Simulation summary

- α-cristobalite SiO2(101) with 4.9 single silanols per nm², band of the O-H stretch of weakly hydrogen-bonded OH bonded to Si (one mode per cell) at the reacting site before the step Y-O-H* + HfCl4 → Y-O-HfCl3* + HCl (earlier: YCp3 binds at O-H and loses Cp as CpH, then H2O replaces the grafted group's Cp with OH, releasing CpH (twice)), 1.6 nm² cell: r²SCAN+rVV10 (remark: such values missed their lab check in r2SCAN+rVV10; one OH had gained or lost an atom beforehand, which the equation doesn't show; noisy force constants; rough for a hydrogen-bonded group) anharmonic wavenumber (Morse estimate) 3485 cm-1